Computed values

defect complex of N_O and F near the interface of amorphous SiO2 on amorphous InGaZnO4 (6.5 Å from interface 1 on the amorphous InGaZnO4 side) was studied in TASK (remark: one site in one model; includes a wider rearrangement of the stack; an unsure charge correction; its depth differs with its charge; the same calculation in HSE06 missed its lab check), where its thermodynamic transition level ε(+3/-2) relative to the valence band maximum of amorphous InGaZnO4 equals 1.28 eV.